DFT results

compound & space group & case & method & result \\
\hline
Cu3BS4 & I-42m & spin-orbit: if heavy & r2SCAN & resistivity at 300 K of a square wire 8 nm wide in r2SCAN, with any correction for spin-orbit coupling 50.2 μΩ cm \\
YNbB4 & P6/mmm & spin-orbit: if heavy & r2SCAN & resistivity at 300 K of a square wire 8 nm wide in r2SCAN, with any correction for spin-orbit coupling 21.9 μΩ cm \\
cubic Rh$_{2}$Si & Fm-3m & spin-orbit: if heavy & r2SCAN & resistivity at 300 K of a square wire 8 nm wide in r2SCAN, with any correction for spin-orbit coupling 14.1 μΩ cm \\
tetragonal Li$_{4}$Zn$_{3}$Al & P-4m2 & - & r2SCAN & resistivity at 300 K of a square wire 8 nm wide in r2SCAN, with any correction for spin-orbit coupling 18.7 μΩ cm; Drude lifetime of the electrons at 300 K in r2SCAN, with any correction for spin-orbit coupling 12.2 fs; phonon-limited resistivity at 77 K by Ziman's formula in r2SCAN, with any correction for spin-orbit coupling 1.06 μΩ cm; plasma energy in r2SCAN, with any correction for spin-orbit coupling 6.97 eV; rise of the phonon-limited resistivity with temperature at 300 K in r2SCAN, with any correction for spin-orbit coupling 0.388 % per K; ratio of the highest to the lowest resistivity by direction in r2SCAN, with any correction for spin-orbit coupling 1.27 \\
hexagonal ScMg$_{2}$AlB$_{8}$ & P6/mmm & spin-orbit: if heavy & r2SCAN & resistivity at 300 K of a square wire 8 nm wide in r2SCAN, with any correction for spin-orbit coupling 19.1 μΩ cm \\
CaRh2Si2 & I4/mmm & spin-orbit: if heavy & r2SCAN & resistivity at 300 K of a square wire 8 nm wide in r2SCAN, with any correction for spin-orbit coupling 22.6 μΩ cm \\
rhombohedral Na$_{3}$Sc$_{2}$Se$_{3}$ & R-3m & spin-orbit: if heavy & r2SCAN & resistivity at 300 K of a square wire 8 nm wide in r2SCAN, with any correction for spin-orbit coupling 37.6 μΩ cm \\
orthorhombic Sc$_{3}$P$_{2}$S & Immm & spin-orbit: if heavy & r2SCAN & resistivity at 300 K of a square wire 8 nm wide in r2SCAN, with any correction for spin-orbit coupling 26.7 μΩ cm \\
rhombohedral Ca$_{2}$Zr$_{3}$C$_{2}$O$_{3}$ & R-3m & spin-orbit: if heavy & r2SCAN & resistivity at 300 K of a square wire 8 nm wide in r2SCAN, with any correction for spin-orbit coupling 28.2 μΩ cm \\
rhombohedral LiNiAl$_{4}$As$_{2}$ & R-3m & spin-orbit: if heavy & r2SCAN & resistivity at 300 K of a square wire 8 nm wide in r2SCAN, with any correction for spin-orbit coupling 35.5 μΩ cm \\
hexagonal MgMo$_{2}$N$_{3}$ & P6$_{3}$/mmc & spin-orbit: if heavy & r2SCAN & resistivity at 300 K of a square wire 8 nm wide in r2SCAN, with any correction for spin-orbit coupling 28.0 μΩ cm \\
tetragonal Na$_{3}$PrN & P4/nmm & spin-orbit: if heavy & r2SCAN & resistivity at 300 K of a square wire 8 nm wide in r2SCAN, with any correction for spin-orbit coupling 18.5 μΩ cm \\